{"compound": "orthorhombic InSbS₃(001) deposited on rhombohedral GST124(0001)", "method": "r2SCAN+rVV10", "work of separation [J/m²]": 0.221, "shortest distance across [Å]": 3.45, "interface dipole [eV]": 0.0999}
{"compound": "cubic SiGe(110) deposited on silica(100) (P4₁2₁2)", "method": "r2SCAN+rVV10", "shortest distance across [Å]": 1.67}
{"compound": "orthorhombic ScAlN₂(010) [wurtzite (10-10)] deposited on tetragonal InGaAs₂(100) [zincblende (110)]", "method": "r2SCAN+rVV10", "work of separation [J/m²]": 1.22, "shortest distance across [Å]": 2.19, "interface dipole [eV]": -2.13}
{"compound": "tetragonal magnesium fluoride (101) with a tetragonal copper dialuminide (110) overlayer, fit 2", "method": "r2SCAN+rVV10 with HSE06 band edges", "remark": "this method failed a lab check: a barrier's change between two metals on one substrate", "electron barrier [eV]": 2.75, "hole barrier [eV]": 6.88}
{"compound": "cubic SrHg(110) deposited on cubic SiGe(110)", "method": "r2SCAN+rVV10", "remark": "this method failed a lab check: work of separation", "work of separation [J/m²]": 2.03}
{"compound": "cubic ruthenium aluminide (110) deposited on hexagonal silver aluminate (101̄0)", "method": "r2SCAN+rVV10", "shortest distance across [Å]": 1.87, "interface dipole [eV]": 0.323}
{"compound": "In₀.₅₆₂₅Al₀.₄₃₇₅As₀.₃₇₅Sb₀.₆₂₅/AlSb₀.₉₃₇₅As₀.₀₆₂₅ interface (substrate: GaSb(001))", "method": "HSE06 + SOC", "electron barrier from the first layer into the second [eV]": 0.492, "hole barrier from the first layer into the second [eV]": 0.145, "calculated first layer's gap [eV]": 0.865, "calculated second layer's gap [eV]": 1.50}
{"compound": "Pa-3 PtAs2(100) on Fm-3m Xe(100)", "method": "r2SCAN+rVV10", "work of separation [J/m²]": 0.211, "shortest distance across [Å]": 3.91, "interface dipole [eV]": 0.341}
{"compound": "F-43m GaN(111)A on Pmn21 AgCd2GaS4(110)", "method": "r2SCAN+rVV10", "work of separation [J/m²]": 1.69, "shortest distance across [Å]": 2.22, "interface dipole [eV]": -1.17}
{"compound": "cubic magnesium oxide (100) deposited on tetragonal tin monoxide (001)", "method": "r2SCAN+rVV10", "work of separation [J/m²]": 0.286, "shortest distance across [Å]": 3.53, "interface dipole [eV]": -0.331}
{"compound": "gallium nitride/Lu₀.₉La₀.₁O₁.₅ interface", "method": "r2SCAN with hybrid band edges", "remark": "a learned potential made the glass; this method failed a lab check: barrier for electrons", "electron barrier [eV]": 1.29}
{"compound": "Fm-3m InTe(110) on Cc Cu2SiSe3(010)", "method": "r2SCAN+rVV10", "shortest distance across [Å]": 2.64, "interface dipole [eV]": -0.591}
{"compound": "tetragonal silver orthosilicate (110)/orthorhombic silver metasilicate (010) heterointerface", "method": "r2SCAN+rVV10 with HSE06 band edges", "valence offset (film less substrate) [eV]": 0.430, "conduction offset (film less substrate) [eV]": 0.209}
{"compound": "magnesium sulfide/ZnSe₀.₆₈₇₅S₀.₃₁₂₅ interface (substrate: GaAs(001))", "method": "HSE06 + SOC", "electron barrier from the first layer into the second [eV]": -0.556, "hole barrier from the first layer into the second [eV]": -1.52, "calculated first layer's gap [eV]": 4.53, "calculated second layer's gap [eV]": 2.45}
{"compound": "cubic lanthanum monotelluride (100) deposited on hexagonal cadmium sulfide (101̄0)", "method": "r2SCAN+rVV10", "remark": "this method failed a lab check: work of separation", "work of separation [J/m²]": 0.896}
{"compound": "orthorhombic antimony trisulfide (100) deposited on tetragonal InGaAs₂(001) [zincblende (100)]", "method": "r2SCAN+rVV10", "work of separation [J/m²]": 0.329, "shortest distance across [Å]": 2.67, "interface dipole [eV]": -0.313}
{"compound": "tetragonal Ca₂ZnN₂(001) deposited on rhombohedral gallium oxide (0001)", "method": "r2SCAN+rVV10", "work of separation [J/m²]": 1.80, "shortest distance across [Å]": 1.88, "interface dipole [eV]": -1.19}
{"compound": "tetragonal silver zinc tin sulfide (001) with a tetragonal molybdenum disilicide (110) overlayer", "method": "r2SCAN+rVV10 with HSE06 band edges", "remark": "this method failed a lab check: a barrier's change between two metals on one substrate", "electron barrier [eV]": 0.465, "hole barrier [eV]": 0.860}
{"compound": "rhombohedral RbSmSe₂(101̄1)/orthorhombic barium carbonate (001) heterointerface", "method": "r2SCAN+rVV10 with HSE06 band edges", "remark": "4f levels left out", "valence offset (film less substrate) [eV]": 1.12, "conduction offset (film less substrate) [eV]": -2.63}
{"compound": "stack of two TiNbSe₄ monolayers", "method": "r2SCAN+rVV10", "remark": "this method failed a lab check: work of separation", "work of separation [J/m²]": 0.352}
{"compound": "Re(0001) on YVO4(100) (zircon structure)", "method": "r2SCAN+rVV10 with HSE06 band edges", "electron barrier [eV]": 0.474}
{"compound": "Pt₃Os electrode on hafnium silicate", "method": "r2SCAN with HSE06 band edges", "remark": "a learned potential made the glass; doubtful", "hole barrier [eV]": 3.62}
{"compound": "cubic gold(100) deposited on tetragonal Ca₄P₂O(001)", "method": "r2SCAN+rVV10", "remark": "this method failed a lab check: work of separation", "work of separation [J/m²]": 1.46}
{"compound": "1L-InSe contacted by Td-WTe₂", "method": "r2SCAN+rVV10", "unrelaxed work of separation [J/m²]": 0.243, "spacing [Å]": 3.32, "work function of the contact [eV]": 4.58, "change of vacuum level on adding the sheet [eV]": 0.0799}